Computed values

When MnGeF6 (space group P-1) is calculated with MACE-MPA-0 (machine-learned potential), the volume is 14.6 Å³ per atom.